Simulation summary

TaNiCu2 (space group Pmmn) was studied in r²SCAN, where its optical absorption per unit volume of a small spherical particle in water between 400 and 700 nm equals 12 μm²/μm³ and its optical absorption per unit volume of a small spherical particle in water between 700 and 1350 nm equals 3.9 μm²/μm³.
Within r2SCAN+rVV10, Ba(AsF6)2 (space group P1) is found to have a mean Bader basin volume V_Bader of Ba of 23.0 Å³, a mean Bader basin volume V_Bader of As of 5.1 Å³ and a mean Bader basin volume V_Bader of F of 14.1 Å³.
trigonal Cs3Y(BO3)2 (space group P-3m1, #164) was studied in r²SCAN, where its m* of holes parallel to the (001) plane equals 1.7 m_e.
Within r2SCAN+rVV10, monoclinic MnP2S6 (space group C2, #5) is found to have a volume per atom of 20.9 Å³ per atom.
tetragonal Cu2MgSbSe4 (space group I-42m, #121) was studied in r2SCAN+rVV10, where its mean atoms-in-molecules (AIM) charge on Cu equals 0.44 e, its mean atoms-in-molecules (AIM) charge on Mg equals 1.63 e, its mean atoms-in-molecules (AIM) charge on Sb equals 0.97 e and its mean atoms-in-molecules (AIM) charge on Se equals -0.87 e.
Within r2SCAN+rVV10, NaCeAgSe3 (space group P21/m) is found to have a hole effective mass along the b axis of 0.39 m_e and a hole effective mass along a of 2.0 m_e.
Within r²SCAN, hexagonal BaNdZn3GaO7 (space group P63mc, #186) is found to have an energy separation between the two highest valence bands of 0.00 eV.
Within r²SCAN, orthorhombic Ta6NbW (space group Cmmm, #65) is found to have a volume per atom of 17.7 Å³ per atom.